compound	space group	functional	result
RaPdAs2	#63	PBEsol with the coupling to phonons	Sommerfeld coefficient 4.12 mJ/(mol K²)
HfTiCl4	#1	r²SCAN+D4	formation energy per atom -1.8 eV per atom